compound & symmetry & system & functional & largest on-site spin moment [μ_B] \\
\hline
KTiSe$_{2}$ & R3m & - & DFT-HSE06 & 0.878 \\
MnWO4 & P2/c & (001) surface, 5.0 Å film & DFT-PBE & 4.465 \\
TiAl$_{3}$O$_{6}$ & R3 & - & r2SCAN+D3(BJ) & 0.695 \\
H2FeO2 & P-3m1 & sheet, 3 layers & r2SCAN+rVV10 & 3.674 \\